{"compound": "O4Pb3Zn", "space_group": "P213", "method": "hybrid DFT (HSE06)", "computed band gap [eV]": 3.05}
{"compound": "CaO2Sr", "space_group": "P4/mmm", "method": "DD-r2SCANH with spin-orbit coupling", "computed band gap [eV]": 6.28}
{"compound": "HgTc2O8", "space_group": "P-3", "method": "hybrid DFT (HSE06)", "computed band gap [eV]": 3.60}
{"compound": "CaFeSbO5", "space_group": "C2/c", "method": "r2SCAN+U", "computed band gap [eV]": 2.98}